DFT results

dielectric-dependent r2SCAN hybrid on r2SCAN geometries predicts that Pb on Ge's site at the perfect screw dislocation in Ge (space group Fd-3m) (Burgers vector 1/2⟨110⟩, line along ⟨110⟩, core structure: glide set, reconstructed with a double period, one defect per 16.1 Å of line) (remark: the same calculation in r2SCAN missed its lab check in Si; the clean core has a lower form, which was corrected for; an electronic state is unsure) has a binding energy to the dislocation in charge state 0 (positive = attractive) of 0.34 eV. rev-vdW-DF2 predicts that cyclo[CH(SiH₂)CHCHCHCH]* → (Cp)* + SiH₂* on the Mo/Si-terminated tetragonal MoSi₂(110) surface (remark: this method missed its lab check) has an activation energy from the adsorbed reactant of 0.73 eV. HSE06 gives complex of one oxygen vacancy and 2 hydrogen atoms near the a-Al₂O₃/a-SiO₂ interface (0.5 Å deep in a-SiO₂, measured from interface 1) (remark: one site in one model; the passivant doesn't stay bonded at the defect; this method missed its lab check) an isotropic part of the 29Si hyperfine tensor at the atom with the largest spin, charge state +1 of -705.2 MHz. B2GP-PLYP-D3(BJ)//ωB97X-D3(BJ) predicts that the gas-phase dissociative ionization e⁻ + MgCp2(NH3) → MgCp2⁺ + NH3 + 2 e⁻ (remark: not checked against measurements) has an Eth (thermochemical, 0 K) of 8.36 eV. PBEsol predicts that the band of the Ga-O stretch of O bonded to Ga and Si (mixed with the symmetric Si-C stretch of CH3 bonded to Si; Si-O stretch of O bonded to Ga and Si; one mode per cell) at the reacting site before the step O-H* + O-SiMe2(NMe2)* → (O)2SiMe2* + HNMe2 (earlier: SiMe2(NMe2)2 binds at O-H and loses NMe2 as HNMe2) on amorphous InGaZnO₄ slab bearing 6.9 OH per square nanometer of surface (computational cell 1.2 nm² in area) (remark: not checked against measurements; one small patch, and a learned potential made the glass) has a per-cell infrared absorption intensity for light polarized normal to the surface of 0.1 km/mol. RPBE on rescaled r2SCAN geometries predicts that Br trapped at a vacancy of Zr in ZrN (space group Fm-3m) (remark: not checked against measurements; the small cell strains the interstitial, raising its energy) has a base-10 logarithm of the number of vacancies per host atom needed to bind half of the bromine atoms at 100 °C of -57.0, a base-10 logarithm of the number of vacancies per host atom needed to bind half of the bromine atoms at 400 °C of -31.9 and a base-10 logarithm of the number of vacancies per host atom needed to bind half of the bromine atoms at 800 °C of -20.2. HSE06 + one-dimensional multiphonon theory predicts that Zr on Al's site in α-Al2O3 (space group R-3c) (net spin 0 μB at charge +1 and 1 μB at charge 0) (remark: the carrier changes its orbital on the way; from an extrapolated curve; other routes probably dominate; depends on where the coupling is taken; such values missed their lab check badly, and real capture can be far faster) has a direct multiphonon electron capture cross-section at 300 K, charge state +1 of 2.8e-15 cm², a direct multiphonon electron capture cross-section at 150 K, charge state +1 of 4.8e-15 cm², a direct multiphonon electron capture cross-section at 450 K, charge state +1 of 2.4e-15 cm², a direct multiphonon rate coefficient for electron capture at T = 300 K into the defect with initial charge q = +1 of 5.2e-08 cm³/s and a thermal activation energy of σn near 300 K, electron capture at q = +1 of -0.01 eV. ωB97M-V/C-PCM//B3LYP-D4 gives the aqueous cleavage of the Si-O bond of Si(CH3)2-O in the ring Si(CH3)2O(SiH2O)3 (a cluster model of a low-k organosilicate) by water (neat H₂O, 3 added explicit H₂O, associative route other than the lowest-lying one located) (remark: this method missed its lab check) a Gibbs energy of activation at 25 °C taken as the largest increase from the reactants or any preceding minimum of 149.8 kJ mol⁻¹. r²SCAN gives interstitial Co in amorphous La₂Hf₂O₇ (EF halfway between the valence and conduction band edges) (remark: not checked against measurements; a learned potential made the glass) an equilibrium charge state of 2 e. r2SCAN+rVV10 predicts that an AbA/BcB/CaC/AbA/BcB/AbA-stacked 6-layer WSe₂ (stacking listed bottom to top, anions in uppercase) has a vdW gap d_vdW between layers 1 and 2 from the bottom (atomic plane to atomic plane) of 3.276 Å, a vdW gap d_vdW between layers 2 and 3 from the bottom (atomic plane to atomic plane) of 3.268 Å, a vdW gap d_vdW between layers 3 and 4 from the bottom (atomic plane to atomic plane) of 3.267 Å, a vdW gap d_vdW between layers 4 and 5 from the bottom (atomic plane to atomic plane) of 3.267 Å and a vdW gap d_vdW between layers 5 and 6 from the bottom (atomic plane to atomic plane) of 3.275 Å. r2SCAN+rVV10//rev-vdW-DF2 predicts that the reaction Ru(Me-amd)2(CO)2* → Ru(Me-amd)(CO)2* + Me-amd* on Ru(10-15) precovered with 5.9 CO per nm² (1.69 nm² cell, Me-amd: N,N'-dimethylacetamidinate) (remark: the same calculation in rev-vdW-DF2 missed its lab check on clean surfaces' barriers) has an activation energy from the adsorbed reactant of 0.38 eV and a change in transition-state energy from the clean surface, with both energies relative to the gas of 0.51 eV. harmonic transition-state theory on r2SCAN+rVV10//rev-vdW-DF2 predicts that the reaction Ni(CH₂CHCH₂)* + H* → Ni* + CH₃CHCH₂* on Al-terminated NiAl(100) (remark: the same calculation in rev-vdW-DF2 missed its lab check on barriers) has a lg(k_rev/s⁻¹) at 300 °C, site-normalised, unit coverages of 5.4. r2SCAN+rVV10 gives a t-Hf₀.₅Zr₀.₅O₂ (100) slab in vacuum (P42/nmc, 8 cation layers) (planes indexed in a 3.6 × 3.6 × 5.2 Å lattice, alternating hafnium and zirconium planes, 2 Cl replacing oxygen at each of 1 site(s) per 37 Å² per face) (remark: not checked against measurements) a mean nearest-neighbor cation–anion distance in cation layer 1 from the surface (two-face average) of 2.156 Å, a mean nearest-neighbor cation–anion distance in cation layer 2 from the surface (two-face average) of 2.167 Å, a mean nearest-neighbor cation–anion distance in cation layer 3 from the surface (two-face average) of 2.159 Å and a mean nearest-neighbor cation–anion distance in cation layer 4 from the surface (two-face average) of 2.158 Å. DD-RSH-CAM predicts that Nb on Zn's site in MgZn3Se4 (space group P-43m) (an ordered alloy) has a spectral width of the emission at T = 300 K (e⁻ capture, initial q = +2) of 0.33 eV. HISS gives the C-F pair (C(Si)–F(C)) in 4H-SiC (occupying the hexagonal Si and quasi-cubic (k) C sites, and after gaining an electron the hexagonal C and hexagonal Si sites, net magnetization 1 μB in charge state -2 and 0 μB in charge state -3, metastable in charge state -3) (remark: one charge is never the lowest (negative U)) a generalized coordinate change ΔQ, charge states -2/-3 of 1.56 amu^½ Å and a maximum displacement of any atom between the q = -2 and q = -3 geometries of 0.28 Å. r2SCAN+rVV10 gives a single Hf adatom on Rh(100) (remark: the program warned about an electronic state) an energy change upon incorporation by exchange with a surface atom of -0.350 eV.